- wurtzite gallium mononitride [P63mc], pair made of P incorporated on the N sublattice and the F interstitial, charge 0, spin 1/2, about Cs symmetry, nucleus: Ga with 3 N at 1.91 to 1.93 Å and 1 P at 2.27 Å, 2.27 Å from the atom with the most spin: HSE06 (remark: this charge is never the stable one) CQ(⁶⁹Ga) 36.0 MHz, asymmetry parameter η 0.19, Voronoi spin population of the atom 0.121 electrons, Ns↑ − Ns↓ in the atom's PAW sphere 0.008 electrons, p-projected spin magnetization within the atom's PAW sphere 0.077 electrons, atomic d spin population ρd (PAW sphere) 0.021 electrons
- β-gallia, pair made of Mg incorporated on the Ga sublattice and the H interstitial, charge +1, spin 1/2, on the Ga site with 6 O at a mean 2.00 Å, about C1 symmetry, nucleus: Ga with 6 O at 1.93 to 2.11 Å, 2.11 Å from the atom with the most spin: DD-PBE0 on HSE06 geometries CQ(⁶⁹Ga) 21.6 MHz, Voronoi spin population of the atom -0.006 electrons